DFT results

| Compound | Symmetry | Case | Method | Remark | Energy of formation [eV per atom] |
|---|---|---|---|---|---|
| Hf2Ta3O10 | #12 | - | MACE-MPA-0 (machine-learned potential) | - | -3.0 |
| TaNbMo2C2 | #156 | P3m1 atomic arrangement with 30% mixed pairs | LDA | - | -0.4 |
| Rb2AuGaF6 | #225 | - | PET-MAD-S 1.6 (machine-learned potential) | - | -2.5 |
| TaNbTiVO8 | #8 | - | LDA | - | -3.0 |
| GeSi11 | C2 | - | PET-OMat-S (machine-learned potential) | - | 0.0 |
| AlTaO4 | #119 | - | r²SCAN | - | -3.2 |
| ordered InP0.4As0.6 | #44 | - | r²SCAN | - | -0.4 |
| PtAgCu2 | #25 | - | LDA | doubtful: it includes the strain energy of another functional's geometry | 0.0 |